First-principles data

Task: estimate the DFT (r2SCAN) result for La2PtAgZn (P2_1/m, no. 11).
Answer: 11 component of the elastic stiffness tensor in Voigt notation 64.0 GPa, 12 component of the elastic stiffness tensor in Voigt notation 46.1 GPa, 13 component of the elastic stiffness tensor in Voigt notation 39.5 GPa, 22 component of the elastic stiffness tensor in Voigt notation 91.8 GPa, 23 component of the elastic stiffness tensor in Voigt notation 52.1 GPa and 33 component of the elastic stiffness tensor in Voigt notation 70.0 GPa

Q: What does hybrid DFT (HSE06) give for Cs3WF7 (P4/mbm, no. 127)?
A: The calculated lowest direct bandgap is 2.14 eV.

Task: estimate the DFT (r2SCAN) result for SrRh2Zn9 (I4_1/amd, no. 141).
Answer: ⟨V_Bader⟩(Sr) 18.5 Å³, ⟨V_Bader⟩(Rh) 19.5 Å³ and ⟨V_Bader⟩(Zn) 14.9 Å³

Q: What does hybrid DFT (HSE06) give for Y5O4F7 (Aea2)?
A: The calculated lowest direct bandgap is 6.98 eV and the calculated band-gap energy (incl. SOC) is 6.97 eV.